DFT results

## Ga4SnSb2Te (space group Fmm2), +0.8% biaxial strain in the (001) plane
r²SCAN+D3(BJ) results
strain energy Es: 0.965 meV atom⁻¹
direction-averaged in-plane stress σip (positive for tension): 0.638 GPa

## orthorhombic LaLu₂TaO₇ (space group Cmcm)
SCAN+rVV10 results
computed minimum direct band gap: 4.097 eV

## monoclinic SnGe₅SeTe₅ (space group Cm), -3% uniaxial strain along [001]
DFT-HSE06 results
computed minimum direct band gap: 0.663 eV

## monoclinic Ca₂Si₃O₈ (space group C2/m), +1% biaxial strain in the (001) plane
DFT-r2SCAN results
median optical transition energy: 13.06 eV
strain energy Es: 1.347 meV atom⁻¹
direction-averaged in-plane stress σip (positive for tension): 2.338 GPa

## monoclinic ordered LaZn₁.₅Hg₂.₅ (space group C2)
DFT-PBEsol results
cell volume per atom: 22.7 Å3/atom

## rhombohedral ordered Ta₀.₂Nb₀.₈N (space group R3̄m), at 6 GPa
DFT-PBEsol results
cell volume per atom: 10.3 Å3/atom

## orthorhombic YNiPb₂ (space group Cmcm)
DFT-r2SCAN results
DOS within ~0.2 eV of EF: 0.462 states/eV per atom

## rhombohedral Bi₂RuAlO₆ (space group R3̄)
DFT-r2SCAN results
a-axis lattice constant: 5.612 Å
length of lattice vector c: 12.84 Å
crystal density: 9.132 g cm⁻³
average nearest-neighbour interatomic distance: 2.025 Å